Computed values

Within r2SCAN-D4//PBE0-D3(BJ), the gas-phase reaction PtF3 → PtF2 + F (remark: not checked against measurements; spin-orbit coupling is treated only roughly) is found to have a ΔrH(298 K) of 235.5 kJ mol⁻¹.

Within DFT (PBEsol), a single Ru adatom on 1 ML pseudomorphic Co/Rh(111) (remark: the same calculation in r2SCAN+rVV10 missed its lab check on metal adatoms; it's partly embedded in the top layer; functionals disagree on its spin; the added element's arrangement is assumed) is found to have an E_ads (vs. isolated atom, negative = bound) of -6.458 eV.

the gas-phase reaction HfCpCl3 + cyclo[OSiH2OSiH2] → Hf(OSiH2OSiH2(cyclo[CHCHCHCHCH]))Cl3 (second reactant: a molecular model of a siloxane ring of two Si; surface modeled: silica) was studied in ωB97M-V//ωB97X-D3(BJ), where its κ_Eckart (highest TS, 100 °C) equals 1, its κ_Eckart (highest TS, 200 °C) equals 1, its κ_Eckart (highest TS, 300 °C) equals 1 and its κ_Eckart (highest TS, 400 °C) equals 1.

BaZrO3 (perovskite, 8 f.u. cell, 6 Ca in place of Ba) (space group P42mc, single quasi-random configuration, relaxed stress-free cell) was studied in HSE06 on r2SCAN+rVV10 geometries (remark: not checked against measurements), where its calculated energy band gap equals 5.31 eV.

the gas-phase ion-pair formation e⁻ + CF3C≡CF → CF3CC⁺ (rearranged) + F⁻ + e⁻ (parent molecule: tetrafluoropropyne) was studied in CCSD(T)//ωB97X-D3(BJ) (remark: not checked against measurements), where its thermodynamic threshold energy at 0 K equals 12.39 eV.

Within HSE06 hybrid DFT, substitutional Nb–Se vacancy complex, with Nb at the Mo site, in freestanding monolayer 2H-MoSe2 (remark: such sites, shapes and spins missed their lab check) is found to have a N_↑ − N_↓ (q = -2) of 1 μB, a Nb–Se bond length to the nearest neighbor (q = -2) of 2.55 Å and a QB(Nb) at q = -2 of 1.38 e.

cubic C (Fd-3m) (compressed along the [110] axis, cell otherwise free to relax) was studied in r2SCAN meta-GGA, where its ΔV/V0 at a compressive strain of 12% equals -10.7 %, its ΔV/V0 at a compressive strain of 14% equals -12.6 %, its ΔV/V0 at a compressive strain of 16% equals -14.4 %, its ΔV/V0 at a compressive strain of 18% equals -16.2 %, its ΔV/V0 at a compressive strain of 20% equals -18.0 % and its ΔV/V0 at a compressive strain of 22% equals -19.1 %.

Within scalar-relativistic r2SCAN, an isolated neutral Si–As atom pair (lowest electronic state found, positive when As carries the partial positive charge) is found to have a μ(R = 1.8 Å) of -0.93 D and a μ(R = 2 Å) of -1.04 D.

Within rev-vdW-DF2, the band of the twist of CH2 bonded to C and N (mixed with the rock of CH3 bonded to C; the lower in wavenumber of 2 such; one mode per cell) at the reacting site after the step O-H* + Hf(NEtMe)4 → O-Hf(NEtMe)3* + HNEtMe on hydroxylated (101) face of α-cristobalite SiO2 with 4.9 OH nm⁻² present as single silanols (in-plane cell area of 1.6 nm²) (remark: not checked against measurements; the product may have lower forms) is found to have a per-cell infrared absorption intensity for light polarized normal to the surface of 1.6 km/mol.

solid Zn4(C4H10NO)3(OMe)(Me)4 (C4H10NO has SMILES CCN([O-])CC) (molecular crystal, space group R3, 1 formula unit per primitive cell) was studied in rev-vdW-DF2, where its shortest intermolecular Zn···C distance equals 4.37 Å.

adsorbed atomic C on Si-terminated CoSi2(111) precovered with CO at 3.6 × 10¹⁴ cm⁻² (in-plane cell area 1.12 nm²) was studied in rev-vdW-DF2 (remark: this method missed its lab check on clean surfaces; the surface itself rearranges), where its change in adsorbate binding energy from the clean surface (positive = weakened, negative = strengthened) equals 0.76 eV.

Ir in place of one Sc atom 4.9 Å below the Al/Sc-terminated Al3Sc(111) surface was studied in RPBE on rescaled rev-vdW-DF2 geometries (remark: the same calculation in rev-vdW-DF2 missed its lab check on pure metals), where its Ir_Sc defect formation energy with chemical potentials from solid Ir and solid Sc equals 1.17 eV.